First-principles data

Within PET-OMat-S (machine-learned potential), Zn2Hg3Cd3Se8 (Cmm2, No. 35) (+2.4% biaxial strain parallel to (001), zero out-of-plane strain) (remark: without LO-TO splitting) is found to have a top optical phonon of 179 cm-1. Within DFT-LDA, gamma-ZrH (at p = 6 GPa) (remark: without LO-TO splitting) is found to have a top optical phonon of 1453 cm-1.